Computed values

| Formula | Case | Functional | Remark | Intensity-weighted centroid of the harmonic frequencies [cm-1] |
|---|---|---|---|---|
| hydroxylated α-cristobalite SiO2(101) (single silanols, 4.9 OH/nm²) | band of the Si-O stretch of OH bonded to Hf and Si (mixed with the torsion of OH bonded to Si; 2 modes per cell) at the reacting site before the step Hf-O-H* + HfCl4 → Hf-O-HfCl3* + HCl (earlier: HfCl4 binds at O-H and loses Cl as HCl, then H2O replaces the grafted group's Cl with OH, releasing HCl (three times)), 1.6 nm² cell | rev-vdW-DF2 | such values missed their lab check in r2SCAN+rVV10 | 821 |